Computed values

Ga2TeSe [R3m], neutral Se vacancy, 28-atom cell, from the pure elements by MACE-MPA-0 (machine-learned potential) (remark: doubtful: it includes the strain energy of another functional's geometry) -> ΔEf 2.61 eV
TiNbN2 [I41/amd], neutral Nb-on-Ti antisite, 32-atom cell, from the pure elements by GGA-PBEsol -> ΔEf 1.52 eV
NaGdO2 [I41/amd], neutral vacant O site (Va_{O}), 32-atom cell, chemical potentials of the pure elements by GGA-PBE -> ΔEf 6.25 eV
FeCoSi4 [R-3m], neutral Fe-on-Co antisite, 24-atom cell, from the pure elements by SevenNet-l3i5 (machine-learned potential) -> ΔEf 0.31 eV
LiCuGa2S4 [I-42m], neutral Cu antisite on the Ga site (Cu_{Ga}), 32-atom cell, chemical potentials of the pure elements by GGA-PBEsol -> ΔEf 2.09 eV
Zr3CN2 [P-3m1], neutral B interstitial (B_{i}), 24-atom cell, chemical potentials of the pure elements by GGA-PBE (remark: doubtful: it includes the strain energy of another functional's geometry) -> ΔEf 3.88 eV
NbTi3O8 [P2/m], neutral vacant O site (Va_{O}) (site 1 of 4), 24-atom cell, chemical potentials of the pure elements by GGA-PBE -> ΔEf 5.21 eV
WMo3S6Se2 [P-6m2], neutral vacant S site (Va_{S}) (site 2 of 3), 36-atom cell, chemical potentials of the pure elements by PBE+D3(BJ) -> ΔEf 3.34 eV
InGaTe2, neutral Ga vacancy (site 2 of 2) in a sheet, 36-atom cell, from the pure elements by MACE-MPA-0 (machine-learned potential) -> ΔEf 1.74 eV
YPtCu4 [F-43m], neutral vacant Y site (Va_{Y}), 24-atom cell, chemical potentials of the pure elements by GGA-PBEsol (remark: doubtful: it includes the strain energy of another functional's geometry) -> ΔEf 4.31 eV
K5Te3 [I4/m], neutral vacant K site (Va_{K}) (15-fold site), supercell of 32 atoms, under potassium-rich conditions by r²SCAN (remark: doubtful: it includes the strain energy of another functional's geometry) -> ΔEf 2.78 eV
delta-AuSn [P63/mmc], neutral Sn antisite on the Au site (Sn_{Au}), supercell of 32 atoms, under tin-rich conditions by GGA-PBEsol (remark: doubtful) -> ΔEf 0.65 eV
CaF2 [Fm-3m], neutral Li interstitial (Li_{i}), supercell of 24 atoms, under fluorine-rich conditions by SevenNet-0 (machine-learned potential) -> ΔEf 2.25 eV
WTaS3Se [P3m1], neutral S antisite on the W site (S_{W}), 24-atom cell, chemical potentials of the pure elements by PBE+D3(BJ) -> ΔEf 5.29 eV
ZrSnTe4, neutral vacant Sn site (Va_{Sn}) in a sheet, 36-atom cell, chemical potentials of the pure elements by r²SCAN+D3(BJ) (remark: doubtful: it includes the strain energy of another functional's geometry) -> ΔEf 1.77 eV
W2Ge3 [I4/mmm], neutral Ge antisite on the W site (Ge_{W}), supercell of 25 atoms, under germanium-rich conditions by GGA-PBE (remark: doubtful: it includes the strain energy of another functional's geometry) -> ΔEf 2.65 eV
MgCdS2 [R-3m], neutral vacant S site (Va_{S}), 28-atom cell, chemical potentials of the pure elements by LAK (remark: doubtful: it includes the strain energy of another functional's geometry) -> ΔEf 2.91 eV
Si [C2/m], neutral Si vacancy (site 3 of 4), 48-atom cell, from the pure elements by SCC-DFTB (tight binding) (remark: doubtful) -> ΔEf 3.71 eV
In6As5Sb [Pm], neutral Sb interstitial (Sb_{i}), 24-atom cell, chemical potentials of the pure elements by r²SCAN+SOC (remark: doubtful: it includes the strain energy of another functional's geometry) -> ΔEf 3.28 eV
Zr3Se4Te2 [P3m1], neutral F interstitial (F_{i}), 36-atom cell, chemical potentials of the pure elements by r²SCAN (remark: doubtful: it includes the strain energy of another functional's geometry) -> ΔEf -2.35 eV
RuCuAl4 [P4/mmm], neutral Ru antisite on the Al site (Ru_{Al}), 24-atom cell, chemical potentials of the pure elements by TPSS (remark: doubtful: it includes the strain energy of another functional's geometry) -> ΔEf 0.77 eV
GaAlP2 [P-4m2], neutral H interstitial (H_{i}), 32-atom cell, chemical potentials of the pure elements by GGA-PBE -> ΔEf 1.89 eV
GaAlSb2 [P3m1], neutral Sb vacancy (site 2 of 6), 36-atom cell, from the pure elements by GGA-PBEsol -> ΔEf 2.59 eV
Cd2PCl [R3m], neutral Cl antisite on the P site (Cl_{P}), 28-atom cell, chemical potentials of the pure elements by MACE-MPA-0+D3(BJ) (machine-learned potential) -> ΔEf -2.21 eV